Computed values

the gas-phase dissociative electron attachment e⁻ + SiH2ClBr → SiH2Br + Cl⁻; CCSD(T)//ωB97X-D3(BJ) (remark: not checked against measurements); 0 K thermochemical threshold energy 1.13 eV
dissociative attachment of a free electron to MnI₂ (gas phase, products MnI⁻ and I); r2SCAN-D4//ωB97X-D3(BJ) (remark: not checked against measurements); 0 K thermochemical threshold energy 2.00 eV
F⁺ fragment ion production via e⁻ + SnF₃ → SnF₂ + F⁺ + 2e⁻ in the gas phase; PBE0-D3(BJ)//ωB97X-D3(BJ) (remark: not checked against measurements); 0 K thermochemical threshold energy 19.99 eV
gas-phase dissociative ionization e⁻ + GeF4(PMe3) → GeF4 + PMe3⁺ + 2 e⁻; PBE0-D3(BJ)//ωB97X-D3(BJ) (remark: not checked against measurements); 0 K thermochemical threshold energy 8.53 eV
the gas-phase dissociative electron attachment e⁻ + MoMeCl3 → MoMeCl2⁻ + Cl; PBE0-D3(BJ)//ωB97X-D3(BJ) (remark: not checked against measurements); 0 K thermochemical threshold energy 1.72 eV
Br⁻ formation from gaseous CHBr₂ by electron-induced ion-pair dissociation, leaving CHBr⁺; r2SCAN-D4//ωB97X-D3(BJ) (remark: not checked against measurements); 0 K thermochemical threshold energy 8.76 eV
process e⁻ + InCl₂(NH₂) → InCl₂ + NH₂⁻ (dissociative attachment, gas phase); PBE0-D3(BJ)//ωB97X-D3(BJ) (remark: not checked against measurements); 0 K thermochemical threshold energy 2.24 eV
gas-phase dissociative ionization e⁻ + 4-NCC6H4NH2 → C7H5N2⁺ (SMILES N#Cc1ccc([NH])cc1) + H + 2 e⁻, parent molecule: 4-aminobenzonitrile; r2SCAN-D4//ωB97X-D3(BJ); 0 K thermochemical threshold energy 12.45 eV
gas-phase dissociative ionization e⁻ + SiH2(NsBu2) → SiH2⁺ + NsBu2 + 2 e⁻; PBE0-D3(BJ)//ωB97X-D3(BJ) (remark: not checked against measurements); 0 K thermochemical threshold energy 11.91 eV
the gas-phase dissociative electron attachment e⁻ + Ga(C5Me5)Me → GaMe + C5Me5⁻; PBE0-D3(BJ)//ωB97X-D3(BJ) (remark: not checked against measurements); 0 K thermochemical threshold energy -0.09 eV
gas-phase dissociative electron attachment e⁻ + SiH2(SMe) → SiH(SMe) + H⁻; CCSD(T)//ωB97X-D3(BJ) (remark: not checked against measurements); 0 K thermochemical threshold energy 1.49 eV
the gas-phase ion-pair formation e⁻ + [AlH3]2 → AlH3⁺ + AlH3⁻ + e⁻; B2GP-PLYP-D3(BJ)//ωB97X-D3(BJ) (remark: not checked against measurements); 0 K thermochemical threshold energy 11.49 eV
the gas-phase dissociative electron attachment e⁻ + B(CH2tBu)Cl2 → BCl2 + CH2tBu⁻; B2GP-PLYP-D3(BJ)//ωB97X-D3(BJ) (remark: not checked against measurements); 0 K thermochemical threshold energy 4.30 eV
gas-phase dissociative electron attachment e⁻ + SeMe(CF3) → SeMe + CF3⁻; ωB97M-V//ωB97X-D3(BJ) (remark: not checked against measurements); 0 K thermochemical threshold energy 0.95 eV
gas-phase dissociative electron attachment e⁻ + SnH3(OMe) → SnH3⁻ + OCH3; B2GP-PLYP-D3(BJ)//ωB97X-D3(BJ) (remark: not checked against measurements); 0 K thermochemical threshold energy 1.49 eV
gas-phase dissociative electron attachment e⁻ + Cu(acac)(PH3) → Cu(PH3)⁻ (as loosely held pieces) + acac, acac: acetylacetonato; B2GP-PLYP-D3(BJ)//ωB97X-D3(BJ) (remark: not checked against measurements); 0 K thermochemical threshold energy 3.80 eV